According to HSE06 + SOC, electrons in Sr5Bi2Te2S6 (space group P-3m1) has a Seebeck coefficient at 600 K (doping 1e+18 per cm³) of -361 μV/K, a Seebeck coefficient at 600 K (doping 1e+19 per cm³) of -168 μV/K and a Seebeck coefficient at 600 K (doping 1e+20 per cm³) of -61 μV/K.

At the r2SCAN + SOC level, holes in β-Ca2SiO4 (space group P21/c) (remark: The holes are so heavy that they may hop rather than move in bands, which the calculation assumes) shows a Seebeck coefficient at 600 K (doping 1e+18 per cm³) of 818 μV/K, a Seebeck coefficient at 600 K (doping 1e+19 per cm³) of 620 μV/K, a Seebeck coefficient at 600 K (doping 1e+20 per cm³) of 421 μV/K and a Seebeck coefficient at 600 K (doping 1e+21 per cm³) of 220 μV/K.